First-principles data

reaction Hf(NH2)Cp2Cl* → HfCp2Cl* + NH2* on Hf/N-terminated HfN(100)
functional: harmonic transition-state theory on r²SCAN+rVV10//rev-vdW-DF2
remark: the same calculation in rev-vdW-DF2 missed its lab check on barriers
200 °C forward rate constant, log10(k/s⁻¹): 4.9
300 °C forward rate constant, log10(k/s⁻¹): 6.2
400 °C forward rate constant, log10(k/s⁻¹): 7.2
300 °C reverse rate constant per site at unit coverages, log10(k/s⁻¹): 9.2

reaction Si2H6* → 2 SiH3* on Ni-terminated δ-Ni2Si(100) (axes b < a < c) precovered with 5.7 Cl per nm², periodic surface cell of 1.05 square nanometres
functional: harmonic transition-state theory on r²SCAN+rVV10//rev-vdW-DF2
remark: the same calculation in rev-vdW-DF2 missed its lab check on clean surfaces' barriers; the layer rearranges into a higher form than its reference, and a lower one may exist; it may split as it lands; a lower path, on which other bonds change too, may exist
200 °C forward rate constant, log10(k/s⁻¹): 2.9
300 °C forward rate constant, log10(k/s⁻¹): 4.5
400 °C forward rate constant, log10(k/s⁻¹): 5.7

acac ligand fragmentation (acac* → CH3C(O)CHC(CH2)O* + H*) on Ir(100), acac: acetylacetonate
functional: harmonic transition-state theory on RPBE//rev-vdW-DF2
200 °C forward rate constant, log10(k/s⁻¹): 4.0
300 °C forward rate constant, log10(k/s⁻¹): 5.4
400 °C forward rate constant, log10(k/s⁻¹): 6.4
300 °C reverse rate constant per site at unit coverages, log10(k/s⁻¹): 4.1

HCOOH(ads) → CHOH(ads) + O(ads) on Mo(321) at an I precoverage of 5.4 nm⁻², periodic surface cell of 1.11 square nanometres
functional: harmonic transition-state theory on optB88-vdW//rev-vdW-DF2
remark: the same calculation in rev-vdW-DF2 missed its lab check on clean surfaces' barriers; the layer rearranges into a higher form than its reference, and a lower one may exist
200 °C forward rate constant, log10(k/s⁻¹): 11.3
300 °C forward rate constant, log10(k/s⁻¹): 11.6
400 °C forward rate constant, log10(k/s⁻¹): 11.8
300 °C reverse rate constant per site at unit coverages, log10(k/s⁻¹): 2.6

reaction ZrBr* + H* → Zr* + HBr* on Si-terminated ZrSi2(021) (axes c < a < b)
functional: harmonic transition-state theory on optB88-vdW//rev-vdW-DF2
remark: the same calculation in rev-vdW-DF2 missed its lab check on barriers; the path's real top is probably higher; probably too high; only an estimate, as no saddle converged
base-10 logarithm of the per-site forward rate constant in s⁻¹ at 200 °C and unit coverages: -14.9
base-10 logarithm of the per-site forward rate constant in s⁻¹ at 300 °C and unit coverages: -9.8
base-10 logarithm of the per-site forward rate constant in s⁻¹ at 400 °C and unit coverages: -6.3

dissociation of adsorbed Al(CH3)2I into Al(CH3)2* and I* on Al-terminated ZrAl3(110) (D0₂₃ structure)
functional: harmonic transition-state theory on r²SCAN+rVV10//rev-vdW-DF2
remark: the same calculation in rev-vdW-DF2 missed its lab check on barriers
200 °C forward rate constant, log10(k/s⁻¹): 11.7
300 °C forward rate constant, log10(k/s⁻¹): 11.8
400 °C forward rate constant, log10(k/s⁻¹): 11.9
300 °C reverse rate constant per site at unit coverages, log10(k/s⁻¹): 9.0
log10 of the reactive sticking coefficient at 300 °C: 0.0

Ru(acac)3(a) + H(a) = Ru(acac)2(a) + Hacac(a) on Ru(10-15), Hacac: acetylacetone (enol), acac: acetylacetonate
functional: harmonic transition-state theory on r²SCAN+rVV10//rev-vdW-DF2
remark: the same calculation in rev-vdW-DF2 missed its lab check on barriers; the path may rise further; the barrier may be far too high, as the path may not begin at the reactant's lowest pose; only an estimate, as no saddle converged
base-10 logarithm of the per-site forward rate constant in s⁻¹ at 200 °C and unit coverages: 6.5
base-10 logarithm of the per-site forward rate constant in s⁻¹ at 300 °C and unit coverages: 7.5
base-10 logarithm of the per-site forward rate constant in s⁻¹ at 400 °C and unit coverages: 8.2
300 °C reverse rate constant per site at unit coverages, log10(k/s⁻¹): -1.2

surface reaction WCl6* + Si* ⟶ WCl5* + SiCl* over Si-terminated tetragonal WSi2(112) with 14.5 nm⁻² of preadsorbed Si, periodic surface cell of 1.24 square nanometres
functional: harmonic transition-state theory on rev-vdW-DF2
remark: this method missed its lab check on clean surfaces' barriers; the layer rearranges into a lower form than its reference; an adsorbed state may be short-lived; the surface itself rearranges; the search may have missed a lower arrangement of the layer
base-10 logarithm of the per-site forward rate constant in s⁻¹ at 200 °C and unit coverages: 2.2
base-10 logarithm of the per-site forward rate constant in s⁻¹ at 300 °C and unit coverages: 4.1
base-10 logarithm of the per-site forward rate constant in s⁻¹ at 400 °C and unit coverages: 5.4

reaction Cu(P(CH3)3)(Cp)* + H* → Cu(P(CH3)3)* + CpH* on Al/Cu-terminated η2-CuAl(001) (axes b < c < a)
functional: harmonic transition-state theory on optB88-vdW//rev-vdW-DF2
remark: the same calculation in rev-vdW-DF2 missed its lab check on barriers; the saddle is only one stage's, and another may be higher; DFT didn't follow the whole path
base-10 logarithm of the per-site forward rate constant in s⁻¹ at 200 °C and unit coverages: 6.4
base-10 logarithm of the per-site forward rate constant in s⁻¹ at 300 °C and unit coverages: 7.4
base-10 logarithm of the per-site forward rate constant in s⁻¹ at 400 °C and unit coverages: 8.2
300 °C reverse rate constant per site at unit coverages, log10(k/s⁻¹): 0.9

reaction Rh(EtCp)(cod)* → Rh(cod)* + (EtCp)* on Rh(211) precovered with 7.3 CO per nm², 1.78 nm² cell, cod: 1,5-cyclooctadiene
functional: harmonic transition-state theory on RPBE//rev-vdW-DF2
remark: may be too fast, as any rise to the separated fragments isn't counted; the reactant is unbound in this method, so this means little
200 °C forward rate constant, log10(k/s⁻¹): 5.2
300 °C forward rate constant, log10(k/s⁻¹): 6.5
400 °C forward rate constant, log10(k/s⁻¹): 7.5

reaction Ni(CH2CHCH2)(Cp)* → Ni(cyclo[CCHCHCHCH])(CH2CHCH2)* + H* on Ni/Si-terminated NiSi(111) precovered with 4.3 I per nm², periodic surface cell of 1.16 square nanometres
functional: harmonic transition-state theory on RPBE//rev-vdW-DF2
remark: the layer rearranges into a higher form than its reference, and a lower one may exist; the barrier may be too high, as the path starts above the reactants' lowest state; may be too fast, as any rise to the separated fragments isn't counted; the reactant is unbound in this method, so this means little
200 °C forward rate constant, log10(k/s⁻¹): 4.0
300 °C forward rate constant, log10(k/s⁻¹): 5.7
400 °C forward rate constant, log10(k/s⁻¹): 6.9

the reaction Al(C2H5)2* + Ti(CH3)Cl3* → Al(C2H5)2Cl* + Ti(CH3)Cl2* on Al-terminated Al3Ti(110)
functional: harmonic transition-state theory on r²SCAN+rVV10//rev-vdW-DF2
remark: the same calculation in rev-vdW-DF2 missed its lab check on barriers; may include the slab's own magnetism; further bonds break past the saddle
base-10 logarithm of the per-site forward rate constant in s⁻¹ at 200 °C and unit coverages: 6.9
base-10 logarithm of the per-site forward rate constant in s⁻¹ at 300 °C and unit coverages: 7.9
base-10 logarithm of the per-site forward rate constant in s⁻¹ at 400 °C and unit coverages: 8.6
300 °C reverse rate constant per site at unit coverages, log10(k/s⁻¹): 10.0

W(C2H5)Cl5* + H* -> WCl5* + C2H6* on W (110)
functional: harmonic transition-state theory on rev-vdW-DF2
remark: this method missed its lab check on barriers; only an estimate, as no saddle converged
base-10 logarithm of the per-site forward rate constant in s⁻¹ at 200 °C and unit coverages: 10.9
base-10 logarithm of the per-site forward rate constant in s⁻¹ at 300 °C and unit coverages: 11.1
base-10 logarithm of the per-site forward rate constant in s⁻¹ at 400 °C and unit coverages: 11.1
300 °C reverse rate constant per site at unit coverages, log10(k/s⁻¹): -14.3

the reaction AlI3* → AlI2* + I* on Al/Ir-terminated IrAl(110) precovered with 15.6 Ir per nm², 1.02 nm² cell
functional: harmonic transition-state theory on r²SCAN+rVV10//rev-vdW-DF2
remark: the same calculation in rev-vdW-DF2 missed its lab check on clean surfaces' barriers; a bond is so stretched that an adsorbate may be little more than its pieces; an adsorbed state may be short-lived; it may split as it lands; may be too fast, as any rise to the separated fragments isn't counted
200 °C forward rate constant, log10(k/s⁻¹): 8.8
300 °C forward rate constant, log10(k/s⁻¹): 9.4
400 °C forward rate constant, log10(k/s⁻¹): 9.9

SiH3Br* → SiH3* + Br* on the Sc/Si-terminated ScSi(010) surface (lattice constants c < a < b)
functional: harmonic transition-state theory on rev-vdW-DF2
remark: this method missed its lab check on barriers; the saddle has no imaginary mode on a rigid slab; it probably has a faster way to split; the saddle is mainly another motion than the bond's breaking
200 °C forward rate constant, log10(k/s⁻¹): 12.1
300 °C forward rate constant, log10(k/s⁻¹): 12.2
400 °C forward rate constant, log10(k/s⁻¹): 12.2
300 °C reverse rate constant per site at unit coverages, log10(k/s⁻¹): 1.3
log10 of the reactive sticking coefficient at 300 °C: 0.0

reaction of adsorbed AlH3 with adsorbed CuCl to form adsorbed AlH3Cl and an adsorbed copper atom on Al/Cu-terminated θ-CuAl2(101)
functional: harmonic transition-state theory on r²SCAN+rVV10//rev-vdW-DF2
remark: the same calculation in rev-vdW-DF2 missed its lab check on barriers
base-10 logarithm of the per-site forward rate constant in s⁻¹ at 200 °C and unit coverages: 9.5
base-10 logarithm of the per-site forward rate constant in s⁻¹ at 300 °C and unit coverages: 10.0
base-10 logarithm of the per-site forward rate constant in s⁻¹ at 400 °C and unit coverages: 10.4
300 °C reverse rate constant per site at unit coverages, log10(k/s⁻¹): 10.3

reaction Si3H8* → SiH3SiH2* + SiH3* on Si-terminated IrSi(011) (axes b < a < c) precovered with 7.6 Si per nm², periodic surface cell of 1.57 square nanometres
functional: harmonic transition-state theory on rev-vdW-DF2
remark: this method missed its lab check on clean surfaces' barriers
200 °C forward rate constant, log10(k/s⁻¹): 5.3
300 °C forward rate constant, log10(k/s⁻¹): 6.5
400 °C forward rate constant, log10(k/s⁻¹): 7.3
300 °C reverse rate constant per site at unit coverages, log10(k/s⁻¹): -2.5
log10 of the reactive sticking coefficient at 300 °C: -5.3

elementary reaction MoI4* → MoI3* + I* on Si-terminated MoSi2(112) (tetragonal phase) at a preadsorbed Si coverage of 16.9 nm⁻², periodic surface cell of 1.24 square nanometres
functional: harmonic transition-state theory on RPBE//rev-vdW-DF2
remark: the surface itself rearranges; the layer rearranges into a lower form than its reference; the layer has a lower arrangement that the search missed; counts from the reactant's rearranged layer; may be too fast, as any rise to the separated fragments isn't counted
200 °C forward rate constant, log10(k/s⁻¹): 9.9
300 °C forward rate constant, log10(k/s⁻¹): 10.4
400 °C forward rate constant, log10(k/s⁻¹): 10.7

reaction Ni(CO)4* → Ni(CO)3* + CO* on Al/Ni-terminated NiAl(110) precovered with 4.3 CO per nm², periodic surface cell of 0.94 square nanometres
functional: harmonic transition-state theory on optB88-vdW//rev-vdW-DF2
remark: the same calculation in rev-vdW-DF2 missed its lab check on clean surfaces' barriers; an adsorbed state may be short-lived; it may split as it lands; may be too fast, as any rise to the separated fragments isn't counted
200 °C forward rate constant, log10(k/s⁻¹): 12.3
300 °C forward rate constant, log10(k/s⁻¹): 12.3
400 °C forward rate constant, log10(k/s⁻¹): 12.3

Co(CO)4(ads) → Co(CO)3(ads) + CO(ads) on CoAl(110) (Al/Co termination, Al precoverage 14.3 nm⁻²), periodic surface cell of 0.91 square nanometres
functional: harmonic transition-state theory on optB88-vdW//rev-vdW-DF2
remark: the same calculation in rev-vdW-DF2 missed its lab check on clean surfaces' barriers; the surface itself rearranges; no saddle was found on the path; may be too fast, as any rise to the separated fragments isn't counted
200 °C forward rate constant, log10(k/s⁻¹): 9.3
300 °C forward rate constant, log10(k/s⁻¹): 9.7
400 °C forward rate constant, log10(k/s⁻¹): 10.0
log10 of the reactive sticking coefficient at 300 °C: 0.0

reaction AlH3(N(CH3)3)* → AlH2(N(CH3)3)* + H* on Al-terminated RuAl(100) precovered with 1.9 chd per nm², 1.61 nm² cell, chd: 1,3-cyclohexadiene
functional: harmonic transition-state theory on optB88-vdW//rev-vdW-DF2
remark: the same calculation in rev-vdW-DF2 missed its lab check on clean surfaces' barriers; may be too fast, as any rise to the separated fragments isn't counted
200 °C forward rate constant, log10(k/s⁻¹): 6.0
300 °C forward rate constant, log10(k/s⁻¹): 7.3
400 °C forward rate constant, log10(k/s⁻¹): 8.2
log10 of the probability of reaction per impinging gas molecule at 300 °C, provided the layer does not block it: 0.0

reaction Al(dmap)(CH3)* → Al(dmap)* + CH3* on Al-terminated Ni2Al3(10-11), dmap: 1-dimethylamino-2-propoxide
functional: harmonic transition-state theory on RPBE//rev-vdW-DF2
200 °C forward rate constant, log10(k/s⁻¹): 3.2
300 °C forward rate constant, log10(k/s⁻¹): 4.8
400 °C forward rate constant, log10(k/s⁻¹): 5.9
300 °C reverse rate constant per site at unit coverages, log10(k/s⁻¹): 3.0

the reaction Si2H6* → SiH3SiH2* + H* on Si-terminated TaSi2(10-12) precovered with 11.8 Si per nm², 1.53 nm² cell
functional: harmonic transition-state theory on optB88-vdW//rev-vdW-DF2
remark: the same calculation in rev-vdW-DF2 missed its lab check on clean surfaces' barriers
200 °C forward rate constant, log10(k/s⁻¹): 4.8
300 °C forward rate constant, log10(k/s⁻¹): 6.0
400 °C forward rate constant, log10(k/s⁻¹): 6.9
300 °C reverse rate constant per site at unit coverages, log10(k/s⁻¹): -3.5
log10 of the reactive sticking coefficient at 300 °C: -4.7

the reaction CH3C(C)O* → CH3CO* + C* on Pt(111)
functional: harmonic transition-state theory on rev-vdW-DF2
remark: this method missed its lab check on barriers
200 °C forward rate constant, log10(k/s⁻¹): 2.1
300 °C forward rate constant, log10(k/s⁻¹): 4.0
400 °C forward rate constant, log10(k/s⁻¹): 5.3
300 °C reverse rate constant per site at unit coverages, log10(k/s⁻¹): 4.4